Calculations on FeHf2Zn (P4/mmm, no. 123) with r2SCAN yield a bulk resistivity times mean free path along the axis where the product is largest of 17.8 ×10⁻¹⁶ Ω m² and a charge-current spin polarization Pj of 49 %.
With r2SCAN, we obtain for AlTiZn6 (Cmmm, no. 65) a PDOS(EF) of titanium 3d orbitals per eV per atom of Ti of 1.14, a PDOS(EF) of zinc 3d orbitals per eV per atom of Zn of 0.008 and a PDOS(EF) of aluminum 3p orbitals per eV per atom of Al of 0.12.
Calculations on AcAgS2 (P21/c, no. 14) with r2SCAN yield an average Bader charge of Ag of 0.33 e, an average Bader charge of Ac of 2.09 e and an average Bader charge of S of -1.21 e.
With r2SCAN, we obtain for GaPtTi2 (P4/mmm, no. 123) an imaginary part of the interband dielectric function at 3 eV of 14 and an imaginary part of the interband dielectric function at 5 eV of 11.
With r2SCAN+rVV10, we obtain for CuInLa2Se4 (Cmcm, no. 63) a 5d orbital population per La atom (occupied states) of 1.8, a 4f orbital population per La atom (occupied states) of 0.2, a DOS-weighted average of E − E_VBM over occupied La 4f states of -1.71 eV, a 3d orbital population per Cu atom (occupied states) of 9.7, a DOS-weighted average of E − E_VBM over occupied Cu 3d states of -1.89 eV and a 5s orbital population per In atom (occupied states) of 1.9.
Calculations on CeMgN3Tc (P21/m, no. 11) with r2SCAN yield a valence-band separation Ev1 − Ev2 of 0.04 eV.
With HSE06, we obtain for Ca2InMoO6 (P21/c, no. 14) a magnitude of the largest Mo magnetic moment within atomic spheres of 0.51 Bohr magnetons.
Calculations on LaPd2Sn2 (I4/mmm, no. 139) with r2SCAN yield a formation enthalpy of -0.82 eV atom⁻¹.
Calculations on PdRhZr6 (R-3, no. 148) with r2SCAN yield a mean Zr Bader volume of 18.0 Å3, a mean Rh Bader volume of 27.6 Å3 and a mean Pd Bader volume of 27.0 Å3.
Calculations on CuAsO2 (P-1) with r2SCAN+rVV10 yield a shortest As–O bond length of 1.80 Å and a shortest Cu–O bond length of 1.84 Å.
With r2SCAN+rVV10, we obtain for BaOSb2Sc2 (P4/mmm, no. 123) a reflectivity at 450 nm of 37 %, a reflectivity at 550 nm of 35 %, a reflectivity at 633 nm of 32 % and a reflectivity at 650 nm of 32 %.
Calculations on BiMgZn4 (F-43m, no. 216) with r2SCAN yield an imaginary part of the interband dielectric function at 0.5 eV of 122, an imaginary part of the interband dielectric function at 0.75 eV of 154, an imaginary part of the interband dielectric function at 1 eV of 95, an imaginary part of the interband dielectric function at 1.25 eV of 84, an imaginary part of the interband dielectric function at 1.5 eV of 48 and an imaginary part of the interband dielectric function at 2 eV of 25.